Computed values

- monoclinic Fr2Ag3Cl5 (C2/m): r2SCAN+SOC (remark: doubtful) m_h* (harmonic average over directions) 2.292 m0
- trigonal CaZn7S5Se3 (P3m1): AM05 m_h* (harmonic average over directions) 0.409 m0
- tetragonal Sr4PbS5 (I4/m): GLLB-SC m_h* (harmonic average over directions) 0.517 m0
- monoclinic Al4BAs3Sb2 (Cm): DFT-PBEsol (remark: doubtful) m_h* (harmonic average over directions) 0.218 m0
- rhombohedral MgCd4Se2Te3 (R3m): DFT-PBEsol m_h* (harmonic average over directions) 0.193 m0, modulus of rigidity (Hill average) 13.82 GPa, Hill Young's modulus E_H 37.49 GPa, elastic stiffness c11 66.19 GPa, elastic stiffness c12 33.82 GPa
- monoclinic CsNaZnO2 (C2/c): r2SCAN+D3(BJ) m_h* (harmonic average over directions) 1.821 m0
- rhombohedral Ca2SCl2 (R-3m): rev-vdW-DF2 m_h* (harmonic average over directions) 0.973 m0, modulus of rigidity (Hill average) 13.76 GPa, Hill Young's modulus E_H 34.62 GPa, elastic stiffness c11 68.18 GPa, elastic stiffness c12 17.01 GPa
- LiScBr4 (P2/m): DFT-r2SCAN (remark: doubtful) m_h* (harmonic average over directions) 1.321 m0
- rhombohedral Li2ScO6Cl (R-3): DFT-PBEsol (remark: doubtful) m_h* (harmonic average over directions) 2.178 m0
- tetragonal CsKTe (P4_2/mmc): SG4 m_h* (harmonic average over directions) 1.728 m0, modulus of rigidity (Hill average) 4.28 GPa, Hill Young's modulus E_H 11.46 GPa, elastic stiffness c11 18.21 GPa, elastic stiffness c12 9.92 GPa
- hexagonal NaSrCO3F (P-6m2): PBEsol+D3 (remark: doubtful) m_h* (harmonic average over directions) 1.827 m0
- orthorhombic Cs2P2SO5 (Imm2): PBEsol+D3(BJ) (remark: doubtful) m_h* (harmonic average over directions) 1.618 m0